DFT results

With DFT (r2SCAN), we obtain for V_O with added H near the a-ZrO2/a-Al2O3 interface (z = 5.2 Å into amorphous Al2O3, with z = 0 at interface 1) (remark: one site in one model; a nearby site is lower; a lower state of another sort isn't counted; a lower structure may be missing; the passivant doesn't stay bonded at the defect; includes a wider rearrangement of the stack; its depth differs with its charge; not checked against measurements) an energy to release H to an interstitial site 4.7 Å into amorphous Al2O3, Fermi level at the VBM of amorphous ZrO2 of 1.44 eV.